formula; space group; case; method; surface energy γ [J m⁻²]
bismuth scandium telluride (BiSc3Te2); Cmcm, #63; (010) surface; PBEsol; 0.77
Zn8In7Al8SbO32; C2/m, #12; (11-1) surface; r2SCAN; 1.18